Computed values

[r2SCAN and r2SCAN+rVV10] ScGaTe₃ [Pnma, #62]: highest polar longitudinal frequency = 266 cm-1